Simulation summary

Compound	Functional	Remark	Result
tetragonal CuInS2(101) on top of tetragonal InGaAs2(100) [zincblende (110)]	r²SCAN+rVV10 with HSE06 band edges	-	valence band lineup (CuInS2 measured from InGaAs2) -0.38 eV; conduction band lineup (CuInS2 measured from InGaAs2) 0.25 eV
tetragonal ZnSiAs2(110) on top of tetragonal CuGaSe2(110)	DFT-HSE06	not checked against measurements	valence band lineup (ZnSiAs2 measured from CuGaSe2) 0.22 eV; conduction band lineup (ZnSiAs2 measured from CuGaSe2) 0.54 eV
tetragonal CuInS2(110) on top of cubic AlP(110)	r²SCAN+rVV10 with HSE06 band edges	-	valence band lineup (CuInS2 measured from AlP) 0.37 eV
I-42d AgInS2(103) on I-42d AgAlS2(103)	r²SCAN+rVV10	not checked against measurements	valence band lineup (AgInS2 measured from AgAlS2) 0.30 eV; conduction band lineup (AgInS2 measured from AgAlS2) -1.43 eV
trigonal Se(10-10) on top of rhombohedral CaSnF6(01-12)	r²SCAN+rVV10 with HSE06 band edges	-	valence band lineup (Se measured from CaSnF6) 5.60 eV; conduction band lineup (Se measured from CaSnF6) -0.79 eV
Cc Cu2SiS3(010) on Cmc21 K2Se3(100)	r²SCAN+rVV10 with HSE06 band edges	-	valence band lineup (Cu2SiS3 measured from K2Se3) 0.71 eV; conduction band lineup (Cu2SiS3 measured from K2Se3) 1.74 eV
orthorhombic BaTiO3(010) on top of rhombohedral KDyS2(10-14)	r²SCAN+rVV10 with HSE06 band edges	4f levels left out	valence band lineup (BaTiO3 measured from KDyS2) -2.21 eV; conduction band lineup (BaTiO3 measured from KDyS2) -1.85 eV
cubic RbGeI3(110) on top of hexagonal AgCoO2(10-14)	r²SCAN+rVV10 with HSE06 band edges	-	valence band lineup (RbGeI3 measured from AgCoO2) 1.73 eV; conduction band lineup (RbGeI3 measured from AgCoO2) -0.71 eV
orthorhombic Bi2SiO5(100) on top of cubic CuCl(100)	r²SCAN+rVV10 with HSE06 band edges	-	valence band lineup (Bi2SiO5 measured from CuCl) -2.72 eV
cubic LaAlO3(110) on top of rhombohedral Y6WO12(10-11)	r²SCAN+rVV10 with HSE06 band edges	-	valence band lineup (LaAlO3 measured from Y6WO12) 0.73 eV; conduction band lineup (LaAlO3 measured from Y6WO12) 1.18 eV
monoclinic PbTi3O7(001) on top of tetragonal SrTiN2(001)	r²SCAN+rVV10 with HSE06 band edges	-	valence band lineup (PbTi3O7 measured from SrTiN2) -1.41 eV; conduction band lineup (PbTi3O7 measured from SrTiN2) -0.04 eV
orthorhombic Si2N2O(110) on top of tetragonal Zr3GeO8(001)	r²SCAN+rVV10 with HSE06 band edges	-	valence band lineup (Si2N2O measured from Zr3GeO8) 1.45 eV; conduction band lineup (Si2N2O measured from Zr3GeO8) 2.38 eV
cubic InSb(110) on top of tetragonal AgAuF4(110)	r²SCAN+rVV10 with HSE06 band edges	-	valence band lineup (InSb measured from AgAuF4) 1.39 eV; conduction band lineup (InSb measured from AgAuF4) -0.82 eV
cubic Y2Ti2O7(110) on top of orthorhombic ScAlN2(110) [wurtzite (10-10)]	r²SCAN+rVV10 with HSE06 band edges	-	valence band lineup (Y2Ti2O7 measured from ScAlN2) -1.67 eV; conduction band lineup (Y2Ti2O7 measured from ScAlN2) -1.37 eV
trigonal CaCd2P2(10-11) on top of monoclinic TiS3(001)	r²SCAN+rVV10 with HSE06 band edges	-	valence band lineup (CaCd2P2 measured from TiS3) 0.68 eV; conduction band lineup (CaCd2P2 measured from TiS3) 1.22 eV
cubic C(100) on top of monoclinic ScNbO4(010)	r²SCAN+rVV10 with HSE06 band edges	-	valence band lineup (C measured from ScNbO4) 3.31 eV; conduction band lineup (C measured from ScNbO4) 3.48 eV